DFT results

- Ni2Co3Ru5 (space group Amm2), Amm2 ordering, 40% unlike pairs: DFT (r2SCAN) density of states within about 0.2 eV of the Fermi level 1.013 states/eV per atom, spin polarisation near the Fermi level -21.48 %, largest spin moment on one atom 1.873 μB
- ZrTaSe2Te2 (space group P-3m1): rVV10 density of states within about 0.2 eV of the Fermi level 0.510 states/eV per atom, shear modulus (Hill average) 23.81 GPa, Young's modulus (Hill average) 58.58 GPa, elastic constant C11 98.20 GPa, elastic constant C12 22.47 GPa, elastic constant C13 13.75 GPa
- HfWSe2Te2 (space group P3m1), at 1.5 GPa: DFT (r2SCAN) density of states within about 0.2 eV of the Fermi level 0.264 states/eV per atom
- FeAu (space group P4/mmm): DFT (r2SCAN) density of states within about 0.2 eV of the Fermi level 0.563 states/eV per atom, mean Fermi velocity 5.122 10⁵ m/s, spin polarisation near the Fermi level -56.38 %, shear modulus (Hill average) 48.39 GPa, Young's modulus (Hill average) 131.8 GPa, elastic constant C11 220.4 GPa
- YHfFe2CGe2 (space group Cm), at 7.5 GPa: DFT (PBEsol) density of states within about 0.2 eV of the Fermi level 0.496 states/eV per atom
- CdLaPd2 (space group R-3m): DFT-LDA density of states within about 0.2 eV of the Fermi level 0.519 states/eV per atom, mean Fermi velocity 5.047 10⁵ m/s
- eta-AuSn4 (space group Ccce), uniaxially strained by +2.4% along [100]: DFT (PBEsol) density of states within about 0.2 eV of the Fermi level 0.462 states/eV per atom, uniaxial stress, positive in tension 1.407 GPa
- LaAuCu2 (space group R3m): DFT (r2SCAN) density of states within about 0.2 eV of the Fermi level 0.602 states/eV per atom, mean Fermi velocity 4.633 10⁵ m/s, energy relative to the Amm2 structure 26.13 meV/atom
- BaSbAs2 (space group C2/m), +4.5% shear, axes [010] and [100]: hybrid DFT (HSE06) density of states within about 0.2 eV of the Fermi level 0.021 states/eV per atom
- CrSi (space group P213), +3% biaxial strain in the (110) plane: TPSS (remark: doubtful: the average over energy may be far from the value at the Fermi level itself, and can even change the other way) density of states within about 0.2 eV of the Fermi level 1.114 states/eV per atom
- Ti (space group Im-3m): DFT (r2SCAN) density of states within about 0.2 eV of the Fermi level 2.212 states/eV per atom, mean Fermi velocity 2.963 10⁵ m/s
- Y2Co5P2 (space group P4/mmm): DFT-LDA density of states within about 0.2 eV of the Fermi level 0.699 states/eV per atom, largest spin moment on one atom 0.000 μB, spin polarisation near the Fermi level -34.57 %
- Pt3AgSi6 (space group R-3m): hybrid DFT (HSE06) density of states within about 0.2 eV of the Fermi level 0.163 states/eV per atom
- Ca2Cu3PdGe2P2 (space group C2), (001) in-plane biaxial strain of +2.4%: DFT (r2SCAN) density of states within about 0.2 eV of the Fermi level 0.248 states/eV per atom, energy relative to the unstrained cell 8.729 meV/atom, mean in-plane stress, positive in tension 3.595 GPa
- HgSe2 (space group Fm-3m): DFT (r2SCAN) density of states within about 0.2 eV of the Fermi level 0.824 states/eV per atom, mean Fermi velocity 6.293 10⁵ m/s
- Rh3Pd (space group Imm2), fixed Co3Pd cell: WC density of states within about 0.2 eV of the Fermi level 1.438 states/eV per atom, mean Fermi velocity 3.230 10⁵ m/s